Computed values

Sb2 Si1 Zr6 (10-10) (P-62m), t_film = 19.5 Å by PBEsol -> work function 3.81 eV
Sc4PdIn3, (110) film, about 9 Å thick (on the ordered crystal's own axes), with Tl for the outermost In by r2SCAN -> density of states within about 0.2 eV of the Fermi level 0.759 states/eV per atom
Al2 Se4 Sr1 (Cccm), Sn on the Al site, on 1 of 16 sublattice sites by SOGGA -> net spin moment of the cell 1 μB, largest spin moment on one atom 0.190 μB
Bi1 Pd4 Sb1 Sr2 (C2/c) by r2SCAN -> density 7.996 g/cm³, mean distance to the nearest neighbour 2.804 Å, lattice constant a 9.478 Å, lattice constant b 11.39 Å, lattice constant c 8.589 Å, β of the conventional cell 123.5 °
Ni4 Zn1 (10-11) (R-3m), t_film = 4.3 Å by r2SCAN -> net moment 0.58 μB/atom
N3 Nb1 Ta2 (P63/mmc), Pb on the Ta site, on 1 of 16 sublattice sites by r2SCAN -> substitution energy 6.45 eV
Al2 Nb1 Rh1, (110)-oriented film, ~8 Å thick, indexed on the ordered crystal's axes, outermost Al replaced by Co by HISS -> net moment 0.22 μB/atom
Sb1 Sc1 Y1 (P4/nmm) by HSE06 (remark: doubtful: it includes the strain energy of another functional's geometry) -> energy of formation -1.03 eV/atom
phosphonium bromide (PH4Br) (P4/nmm) by HISS -> calculated smallest direct gap 6.016 eV, hole mass (harmonic mean over directions) 2.133 m_e
Mo1 Se8 Ta1 W2 (Cm), neutral W vacancy defect (site 1 of 2), 24-atom cell, chemical potentials of the pure elements by PET-OMat-S (machine-learned potential) (remark: doubtful: it includes the strain energy of another functional's geometry) -> defect formation energy 4.49 eV
Al7 As6 In1 P2 (Pm), Ga on the Al site (site 6 of 7), on 1 of 14 sublattice sites by r2SCAN -> calculated widest gap near the Fermi level 1.757 eV, calculated gap between filled and empty levels 1.757 eV
Cu1 Ge2 Pt1 Sr1 (I-4m2), Si on the Ge site, on 1 of 10 sublattice sites by optB88-vdW (remark: doubtful: it includes the strain energy of another functional's geometry) -> substitution energy -0.24 eV
Mo1 Se1 Te1 (P63mc), two-dimensional structure, 1L nanosheet by rev-vdW-DF2 (remark: doubtful) -> mean electron mass 0.64 m_e
MgPt8 (I4/mmm), Cu substituting for Pt (next to 1 Mg and 11 Pt), 1 in 24 by r2SCAN -> lattice constant a 8.320 Å, lattice constant c 3.933 Å, mean distance from the doped site to its 12 nearest neighbours 2.756 Å, change in volume per atom -0.610 %
Mg3Nb6O11 (P-3m1), Sc substituting for Mg (4-fold site), 1 in 6 by PBEsol -> substitution energy -1.05 eV
Al5 Ga1 Sb6 (R3), neutral Sb antisite on the Ga site, 48-atom cell, chemical potentials of the pure elements by optB86b-vdW (remark: doubtful: it includes the strain energy of another functional's geometry) -> defect formation energy 1.65 eV